{"formula": "Nb2CN", "sg": "P-6m2, #187", "case": "superlattice with 2/2 periodicity", "xc": "r2SCAN", "mean density of states in a window of roughly ±0.4 eV centred on EF [states/eV per atom]": 0.471}
{"formula": "TaVC", "sg": "P3m1, #156", "xc": "revPBE", "mean density of states in a window of roughly ±0.4 eV centred on EF [states/eV per atom]": 0.498}
{"formula": "NbW", "sg": "P4/nmm, #129", "case": "superlattice with 4/4 periodicity", "xc": "PBE+SOC", "mean density of states in a window of roughly ±0.4 eV centred on EF [states/eV per atom]": 0.691}
{"formula": "V2GaP", "sg": "P63/mmc, #194", "xc": "PBE", "mean density of states in a window of roughly ±0.4 eV centred on EF [states/eV per atom]": 0.632}
{"formula": "VTiC2", "sg": "R-3m, #166", "xc": "PBE", "mean density of states in a window of roughly ±0.4 eV centred on EF [states/eV per atom]": 0.406}
{"formula": "MoNi3", "sg": "Pmmn", "xc": "PBEsol", "mean density of states in a window of roughly ±0.4 eV centred on EF [states/eV per atom]": 0.793}
{"formula": "RuPtNi2Si4", "sg": "Pm", "xc": "LDA", "mean density of states in a window of roughly ±0.4 eV centred on EF [states/eV per atom]": 0.316}
{"formula": "NiFe", "sg": "P-6m2, #187", "xc": "PBEsol", "mean density of states in a window of roughly ±0.4 eV centred on EF [states/eV per atom]": 1.062, "spin polarisation in the vicinity of the Fermi level [%]": -31.46, "highest spin magnetic moment among all atomic sites [Bohr magnetons]": 2.368, "experiment": "Fe0.5Ni0.5 (alloy, Fm-3m): ordered moment = 2.6 μB (for Fe, neutron diffraction and magnetometry)"}
{"formula": "Hf3Zr3C2N2", "sg": "Pm, #6", "case": "superlattice with 1/1 periodicity", "xc": "LDA", "mean density of states in a window of roughly ±0.4 eV centred on EF [states/eV per atom]": 0.506}
{"formula": "TaWN", "sg": "R3m", "case": "1 + 1 superlattice", "xc": "LDA", "mean density of states in a window of roughly ±0.4 eV centred on EF [states/eV per atom]": 0.466}
{"formula": "YNiCo", "sg": "Imma", "xc": "RPBE", "mean density of states in a window of roughly ±0.4 eV centred on EF [states/eV per atom]": 0.938, "spin polarisation in the vicinity of the Fermi level [%]": -35.39, "highest spin magnetic moment among all atomic sites [Bohr magnetons]": 0.919}
{"formula": "WTiO4", "sg": "Cmmm, #65", "xc": "PBE", "mean density of states in a window of roughly ±0.4 eV centred on EF [states/eV per atom]": 0.568}
{"formula": "YNbN2Se", "sg": "P-6m2, #187", "xc": "PBE", "remark": "doubtful", "mean density of states in a window of roughly ±0.4 eV centred on EF [states/eV per atom]": 0.108}
{"formula": "Nb6IrAu", "sg": "P-4m2, #115", "case": "superlattice with 2/2 periodicity", "xc": "PBE", "mean density of states in a window of roughly ±0.4 eV centred on EF [states/eV per atom]": 0.959}
{"formula": "Ti2MoWSe8", "sg": "P-6m2, #187", "case": "superlattice with 2/2 periodicity", "xc": "LDA", "mean density of states in a window of roughly ±0.4 eV centred on EF [states/eV per atom]": 0.330}
{"formula": "InAlNAs", "sg": "Pmm2", "xc": "BLYP", "mean density of states in a window of roughly ±0.4 eV centred on EF [states/eV per atom]": 0.286}